First-principles data

Q: What does r2SCAN give for the hcp Ru(0001) / 4 atomic planes of bcc Mo(110) / hcp Ru(0001) junction (listed from the bottom up, matched at 15:14:15 surface cells, strained by up to 1.8%, each crystal's close-packed rows turned from the last one's by 11° then 11°) (remark: an idealized interface)?
A: The Q_Bader/A of the lower Ru is -3.1 e/nm², the areal Bader charge density of the Mo is 6.2 e/nm² and the net sheet charge density of the upper Ru (Bader partitioning) is -3.1 e/nm².